{"formula": "C1 Cr2 N1 Nb2(1 1 0) slab", "sg": "P4mm, No. 99", "case": "thickness t = 8.6 Å", "xc": "PBE", "remark": "doubtful: it includes the strain energy of another functional's geometry", "surface energy γ [J m⁻²]": 1.95}
{"formula": "RuNiGe2", "sg": "P21/m", "case": "(001) surface, 6.3 Å film", "xc": "r2SCAN", "remark": "doubtful: it includes the strain energy of another functional's geometry", "surface energy γ [J m⁻²]": 1.67}
{"formula": "WMoN2", "sg": "P3m1", "case": "(11-20) surface, 8.7 Å film", "xc": "PBEsol", "surface energy γ [J m⁻²]": 1.53}
{"formula": "L10 PdPt(1 0 1) slab", "case": "thickness t = 6.7 Å", "xc": "r2SCAN+D3(BJ)-ATM", "surface energy γ [J m⁻²]": 1.91}
{"formula": "Al2 N1 P1(112̄0) slab", "sg": "P3m1, No. 156", "case": "thickness t = 6.9 Å", "xc": "LDA", "remark": "doubtful: it includes the strain energy of another functional's geometry", "surface energy γ [J m⁻²]": 0.59}
{"formula": "NiAs-type NiSb(101̄0) slab", "case": "thickness t = 6.9 Å", "xc": "LDA", "surface energy γ [J m⁻²]": 1.34}
{"formula": "TiNbSi4", "sg": "F222", "case": "(110) surface, 4.1 Å film", "xc": "PBEsol", "surface energy γ [J m⁻²]": 2.17}
{"formula": "Co1 Cu1 Si4(112̄0) slab", "sg": "R3̄m, No. 166", "case": "thickness t = 3.9 Å", "xc": "PET-OMat-S (machine-learned potential)", "surface energy γ [J m⁻²]": 1.18}
{"formula": "hexagonal GaN(101̄0) slab", "case": "thickness t = 8.4 Å", "xc": "optB88-vdW", "remark": "doubtful: it includes the strain energy of another functional's geometry", "surface energy γ [J m⁻²]": 1.83}
{"formula": "hcp Zr(0001) slab", "case": "thickness t = 7.8 Å", "xc": "EAM (force field)", "surface energy γ [J m⁻²]": 1.53, "measured": "Zr (α (hcp), P63/mmc): mean surface energy = 1.9 J/m²"}
{"formula": "Ni4 V1 Zr1(1 0 0) slab", "sg": "C2/m, No. 12", "case": "thickness t = 11.7 Å", "xc": "LDA", "remark": "doubtful: it includes the strain energy of another functional's geometry", "surface energy γ [J m⁻²]": 2.67}
{"formula": "C2 Hf3 N3 Si1 Zr3(0 1 0) slab", "sg": "Cm, No. 8", "case": "thickness t = 10.0 Å", "xc": "PET-OMAD-S (machine-learned potential)", "surface energy γ [J m⁻²]": 3.22}